{"formula": "SiO2(101) (α-cristobalite) with a surface hydroxyl density of 4.9 nm⁻² in the form of single silanols", "case": "etch step (*NH)2(*O)SiF + HF(g) + NH3(g) → (*NH)(*O)SiF2···*NH2 + NH3(g) (HF adding across the Si-N back bond, with NH3 as the proton's relay; NH in place of two of the site's O neighbours), 1.63 nm² cell", "xc": "transition-state theory on ωB97M-V//r²SCAN+rVV10 with a CCSD(T) cluster correction", "remark": "r2SCAN+rVV10 missed its lab check on barriers; a higher saddle may lie on the way; the products lie above the transition state; the saddle covers only a later part of the step", "log10 k_ads→TS (s⁻¹) at 25 °C, adsorbed state as reactant": 2.9, "log10 k_ads→TS (s⁻¹) at 250 °C, adsorbed state as reactant": 7.1, "log10 k_ads→TS (s⁻¹) at 600 °C, adsorbed state as reactant": 9.3}